{"formula": "ScNbO4", "sg": "I-4m2", "xc": "r²SCAN", "magnetization M [μB/atom]": 0.00}
{"formula": "Mn4FeCo2Al", "sg": "P4/nmm", "xc": "r²SCAN", "magnetization M [μB/atom]": 0.00}